{"formula": "MgVN₂", "sg": "R-3m, rhombohedral", "xc": "DFT (PBEsol)", "D_calc [g/cm3]": 4.76, "energy above the lowest-energy combination of other phases [meV atom⁻¹]": 27, "D(E_F) [per eV per atom]": 0.57}
{"formula": "MAB phase Mo₂AlB₂", "xc": "r²SCAN+rVV10", "D_calc [g/cm3]": 7.26, "energy above the lowest-energy combination of other phases [meV atom⁻¹]": 24, "cohesive energy (E_coh) [eV atom⁻¹]": 6.15, "D(E_F) [per eV per atom]": 0.37}
{"formula": "Mo₂N", "sg": "Cmcm, orthorhombic", "xc": "r2SCAN meta-GGA", "D_calc [g/cm3]": 9.50, "cohesive energy (E_coh) [eV atom⁻¹]": 5.70, "D(E_F) [per eV per atom]": 0.584, "expt.": "Mo2N (fcc, Fm-3m): density 9.46 g/cm³"}
{"formula": "PtBeGe", "sg": "F-43m, cubic", "xc": "r2SCAN meta-GGA", "D_calc [g/cm3]": 10.00, "energy above the lowest-energy combination of other phases [meV atom⁻¹]": 163, "cohesive energy (E_coh) [eV atom⁻¹]": 4.79, "D(E_F) [per eV per atom]": 0.37}
{"formula": "CaLaY₂", "sg": "R-3m, rhombohedral", "xc": "r2SCAN meta-GGA", "D_calc [g/cm3]": 4.09, "energy above the lowest-energy combination of other phases [meV atom⁻¹]": 84, "cohesive energy (E_coh) [eV atom⁻¹]": 3.48, "D(E_F) [per eV per atom]": 1.31}
{"formula": "PbPoTe", "sg": "Fmmm, orthorhombic", "xc": "r²SCAN+rVV10", "D_calc [g/cm3]": 8.78, "energy above the lowest-energy combination of other phases [meV atom⁻¹]": 119, "cohesive energy (E_coh) [eV atom⁻¹]": 2.90, "D(E_F) [per eV per atom]": 0.10}
{"formula": "NaPb2LaSnSe5", "sg": "P1", "xc": "r2SCAN meta-GGA", "D_calc [g/cm3]": 6.27, "energy above the lowest-energy combination of other phases [meV atom⁻¹]": 15, "cohesive energy (E_coh) [eV atom⁻¹]": 3.81}
{"formula": "Sc4NiB6", "sg": "Cmmm", "xc": "r2SCAN meta-GGA", "D_calc [g/cm3]": 4.13, "energy above the lowest-energy combination of other phases [meV atom⁻¹]": 50, "cohesive energy (E_coh) [eV atom⁻¹]": 6.04, "D(E_F) [per eV per atom]": 0.36}
{"formula": "Hf₂Ru₃Sb₂", "sg": "R3m, rhombohedral", "xc": "optB86b-vdW", "D_calc [g/cm3]": 11.85, "energy above the lowest-energy combination of other phases [meV atom⁻¹]": -23}
{"formula": "Cu₃TeSe₂", "sg": "Imm2, orthorhombic", "xc": "DFT (PBEsol)", "D_calc [g/cm3]": 6.62, "energy above the lowest-energy combination of other phases [meV atom⁻¹]": 37, "D(E_F) [per eV per atom]": 0.50}
{"formula": "tetragonal GeO₂", "xc": "r2SCAN meta-GGA", "D_calc [g/cm3]": 6.22, "energy above the lowest-energy combination of other phases [meV atom⁻¹]": -472, "cohesive energy (E_coh) [eV atom⁻¹]": 5.00, "expt.": "density 6.24 g/cm³ (tetragonal), cohesive energy 4.9919 eV per atom (tetragonal, 0 K)"}
{"formula": "HgCd₂", "sg": "I4/mmm, tetragonal", "xc": "r²SCAN+rVV10", "D_calc [g/cm3]": 10.66, "energy above the lowest-energy combination of other phases [meV atom⁻¹]": -2, "cohesive energy (E_coh) [eV atom⁻¹]": 1.15, "D(E_F) [per eV per atom]": 0.27}
{"formula": "WRe₂N", "sg": "P-6m2, hexagonal", "xc": "r2SCAN meta-GGA", "D_calc [g/cm3]": 18.93, "cohesive energy (E_coh) [eV atom⁻¹]": 7.14, "D(E_F) [per eV per atom]": 0.38}
{"formula": "HfMoC2", "sg": "R-3m", "xc": "r2SCAN meta-GGA", "D_calc [g/cm3]": 10.99, "energy above the lowest-energy combination of other phases [meV atom⁻¹]": 110, "cohesive energy (E_coh) [eV atom⁻¹]": 7.35, "D(E_F) [per eV per atom]": 0.30}
{"formula": "Ta₇Rh₆B₈", "sg": "P6/m, hexagonal", "xc": "r2SCAN meta-GGA", "D_calc [g/cm3]": 13.32, "energy above the lowest-energy combination of other phases [meV atom⁻¹]": 31, "cohesive energy (E_coh) [eV atom⁻¹]": 7.24, "D(E_F) [per eV per atom]": 0.39}
{"formula": "YAg3S3", "sg": "R-3", "xc": "r2SCAN meta-GGA", "D_calc [g/cm3]": 5.62, "energy above the lowest-energy combination of other phases [meV atom⁻¹]": 31, "cohesive energy (E_coh) [eV atom⁻¹]": 4.00}